Ge₃LaPt (P2/m), aluminum at the germanium position (Al_Ge) (site 2 of 3), Al doping level: 16.7%
functional: DFT (LDA)
electronic density of states near the Fermi level (within about 0.4 eV): 0.416 states/eV per atom

SiTe₂ (silicon ditelluride), tin at the silicon position (Sn_Si) in a sheet, site fraction 1/8
functional: DFT-HSE06
remark: doubtful
ionization potential (IP): 5.66 eV